First-principles data

| compound | symmetry | theory | calculated Eg (direct) [eV] | calculated Eg^SOC [eV] | measured |
|---|---|---|---|---|---|
| Si5O4Se6 | C2221 | HSE06 | 3.48 | 3.46 | - |
| orthorhombic indium(III) arsenide | Pbam | HSE06 | 0.43 | 0.32 | InAs (F-43m): band gap 0.35 eV (298 K); InAs (sphalerite, F-43m): band gap 0.36 eV (at Γ) |